When Bi3SbS4Te2 (Cm) is calculated with GAM (remark: doubtful: it includes the strain energy of another functional's geometry), the energy of formation is -0.18 eV/atom.

When MgCN2 (R-3m) is calculated with DFT (LDA) (remark: doubtful: it includes the strain energy of another functional's geometry), the energy of formation is -0.81 eV/atom. When it is measured, the formation enthalpy is -61 kcal/mol (298 K).

When In5Ga2Sb7 (R3m) is calculated with DFT (LDA) (remark: doubtful: it includes the strain energy of another functional's geometry), the energy of formation is -0.08 eV/atom.

When BaCu2Te2 (I4/mmm) is calculated with DFT (r2SCAN), the energy of formation is -0.82 eV/atom.

When Ca2Pd3Sn2 (R3m) is calculated with DFT (LDA), the energy of formation is -0.75 eV/atom.

We ran LAK on K4ZnNiSe4 (C2/m) (remark: doubtful: it includes the strain energy of another functional's geometry) and found that its energy of formation is -0.99 eV/atom.

When HfZrCN (I41md) is calculated with DFT (r2SCAN), the energy of formation is -1.58 eV/atom.

When KIrTe2 (P-3m1) is calculated with PET-OMAD-S (machine-learned potential), the energy of formation is -0.49 eV/atom.

We ran SCAN+rVV10 on D022 TaPt3 (I4/mmm) and found that its energy of formation is -0.84 eV/atom.

We ran DFT (r2SCAN) on Pb3Ge5 (R3m) and found that its energy of formation is 0.19 eV/atom.

When BaNiZnF6 (P312) is calculated with DFT (PBEsol), the energy of formation is -2.62 eV/atom.

When ordered W1.5Mo1.5Al (Pmm2) is calculated with hybrid DFT (HSE06) (remark: doubtful: it includes the strain energy of another functional's geometry), the energy of formation is -0.15 eV/atom.

When V3AlC2 (P63/mmc) is calculated with DFT (PBEsol), the energy of formation is -0.60 eV/atom.

We ran SevenNet-0+D3(BJ) (machine-learned potential) on ZrSb2O6F2 (P-3m1) and found that its energy of formation is -1.94 eV/atom.

We ran rVV10 on AuYTe2 (R3m) and found that its energy of formation is -0.69 eV/atom.

We ran DFT (PBEsol) on CuInSnTe4 (I-4) and found that its energy of formation is -0.16 eV/atom.

When Hf3ZrIr4As4 (P-43m) is calculated with AM05, the energy of formation is -0.89 eV/atom.

When Y2HfZrN2O4 (C2) is calculated with DFT (PBEsol), the energy of formation is -2.85 eV/atom.

We ran hybrid DFT (HSE06) on Au2HgSiS3Se (Cm) and found that its energy of formation is -0.27 eV/atom.

When SnGe9 (R3m) is calculated with MACE-MPA-0 (machine-learned potential), the energy of formation is 0.02 eV/atom.

When TaSi2 (Cmcm) is calculated with rev-vdW-DF2, the energy of formation is -0.21 eV/atom. Experimentally, TaSi2 (P6222) has a formation enthalpy of -116 kJ/mol, or -0.402 eV/atom (298 K).

When Ti2Mo2Pt (I4/mmm) is calculated with rSCAN (remark: doubtful: it includes the strain energy of another functional's geometry), the energy of formation is -0.55 eV/atom.

When SbAsO4 (I41/a) is calculated with SCAN+rVV10, the energy of formation is -1.36 eV/atom.

When Lu2TiO5 (C2/c) is calculated with SevenNet-l3i5 (machine-learned potential), the energy of formation is -3.42 eV/atom.

When HfTaAl (Ima2) is calculated with DFT (PBEsol), the energy of formation is -0.20 eV/atom.

We ran DFT (r2SCAN) on dolomite-type BaB2SnO6 and found that its energy of formation is -2.61 eV/atom.

When MgRuIrGe (F-43m) is calculated with PET-OMat-S (machine-learned potential), the energy of formation is -0.30 eV/atom.

We ran LAK on Sc3GaAl2N6 (P-3m1) (remark: doubtful: it includes the strain energy of another functional's geometry) and found that its energy of formation is -1.45 eV/atom.

We ran DFT (PBEsol) on Si4CGe3 (P-4m2) and found that its energy of formation is 0.23 eV/atom.

When In2GaAlSb4 (Amm2) is calculated with r2SCAN+D3(BJ)-ATM, the energy of formation is -0.21 eV/atom.

When Lu2GaAl2N5 (I-4m2) is calculated with DFT (PBEsol), the energy of formation is -1.20 eV/atom.

When TiPtCu2 (P4/mmm) is calculated with LAK, the energy of formation is -0.32 eV/atom.